Simulation summary

DFT-LDA gives HfTe₂ (space group P3̄m1) (remark: doubtful) an average electron speed at the Fermi level of 4.663 10⁵ m/s.

PBE+D3(BJ) gives AuIn (space group R3̄m) (remark: doubtful) an average electron speed at the Fermi level of 12.95 10⁵ m/s.

GGA-PBE predicts that TaAl₂ (space group Fm3̄m) has an average electron speed at the Fermi level of 3.589 10⁵ m/s.

GGA-PBEsol gives NaCl-type AgF (under uniaxial strain of -2.4% in the [001] direction) an average electron speed at the Fermi level of 2.369 10⁵ m/s.

GGA-PBE gives MnCuCd₂ (space group P4/mmm) (fixed MnCuZn₂ cell) (remark: doubtful) an average electron speed at the Fermi level of 5.751 10⁵ m/s.

GGA-PBE gives L12 Pt3Ag (space group Pm-3m) (remark: doubtful) an average electron speed at the Fermi level of 4.058 10⁵ m/s.

WC predicts that ZrN (space group P63/mmc) (+0.8% biaxial strain in the (0001) plane) (remark: doubtful) has an average electron speed at the Fermi level of 4.687 10⁵ m/s.

SCAN predicts that Cu3Au-type Pt₃Zn (remark: doubtful) has an average electron speed at the Fermi level of 5.031 10⁵ m/s.

r2SCAN meta-GGA gives PtTiSi (space group F-43m) an average electron speed at the Fermi level of 2.100 10⁵ m/s and a maximum local spin moment of 0.208 Bohr magnetons.

DFT-LDA predicts that NiSe (space group P4₂/mmc) (under uniaxial strain of +1.5% in the [001] direction) has an average electron speed at the Fermi level of 1.936 10⁵ m/s.

GGA-PBE predicts that hcp Re (space group P63/mmc) (+1.6% uniaxial strain along [1-100], other dimensions held) (remark: doubtful) has an average electron speed at the Fermi level of 4.707 10⁵ m/s.

r2SCAN meta-GGA predicts that NiAl₂ (space group P3̄m1) (under uniaxial strain of -0.8% in the [0001] direction) (remark: doubtful) has an average electron speed at the Fermi level of 6.153 10⁵ m/s.

DFT-LDA predicts that ZrSeTe (space group R3m) has an average electron speed at the Fermi level of 2.267 10⁵ m/s.

optB88-vdW gives PtCoOSe (space group R3m) (+2.25% uniaxial strain along [1-100], other dimensions held) an average electron speed at the Fermi level of 3.160 10⁵ m/s, an elastic strain energy of 3.398 meV atom⁻¹ and an applied uniaxial stress (σ > 0 for tension) of 3.609 GPa.

PW91 predicts that InAl (space group R-3m) (remark: doubtful) has an average electron speed at the Fermi level of 13.64 10⁵ m/s.

GGA-PBEsol gives Mn2PBr (space group R3m) an average electron speed at the Fermi level of 2.167 10⁵ m/s and a maximum local spin moment of 3.410 Bohr magnetons.

GGA-PBE predicts that Ni₂SeS (space group P6̄m2) has an average electron speed at the Fermi level of 3.685 10⁵ m/s.

r2SCAN meta-GGA predicts that Au₃Sn (space group Pm3̄m) (remark: doubtful) has an average electron speed at the Fermi level of 9.288 10⁵ m/s.

AM05 predicts that L12 Cu₃Ag (ε_biax = -1% in the (001) plane) (remark: doubtful) has an average electron speed at the Fermi level of 8.730 10⁵ m/s.

GGA-PBE gives YC₂ (space group P6/mmm) (fixed YB₂ cell) (remark: doubtful) an average electron speed at the Fermi level of 6.578 10⁵ m/s.

WC predicts that AuCu3-type YTl₃ (space group Pm3̄m) (remark: doubtful) has an average electron speed at the Fermi level of 7.330 10⁵ m/s.

GGA-PBE predicts that Mn₂SSe (space group P3m1) (remark: not the ground state) has an average electron speed at the Fermi level of 1.669 10⁵ m/s and a maximum local spin moment of 4.347 Bohr magnetons.

GGA-PBEsol predicts that AuAl₃ (space group Fm3̄m) has an average electron speed at the Fermi level of 10.03 10⁵ m/s.

GGA-PBEsol predicts that InBSbAs (space group R3m) (remark: doubtful) has an average electron speed at the Fermi level of 11.14 10⁵ m/s.

WC predicts that TiTeSe (space group P3m1) (fixed PdTeSe cell) has an average electron speed at the Fermi level of 2.237 10⁵ m/s.

SCAN predicts that NaSb (space group P4/mmm) has an average electron speed at the Fermi level of 11.97 10⁵ m/s.

vdW-DF-C09 predicts that FePt2Ni (space group P4/mmm) (remark: doubtful) has an average electron speed at the Fermi level of 3.170 10⁵ m/s.

PBE+D4 gives Se (space group Pm3̄m) (remark: doubtful) an average electron speed at the Fermi level of 16.35 10⁵ m/s.

r²SCAN+D4 predicts that InBi (space group Pmmn) (ε_biax = -1% in the (001) plane) (remark: doubtful) has an average electron speed at the Fermi level of 11.10 10⁵ m/s.

vdW-DF gives FeMnSSe (space group R3m) (+2.4% biaxial strain in the (10-10) plane) an average electron speed at the Fermi level of 2.865 10⁵ m/s and a maximum local spin moment of 3.705 Bohr magnetons.

revTPSS predicts that ZnCdAl (space group P4mm) (remark: doubtful) has an average electron speed at the Fermi level of 10.51 10⁵ m/s.

PW91 gives D022 VAl3 (space group I4/mmm) an average electron speed at the Fermi level of 2.106 10⁵ m/s.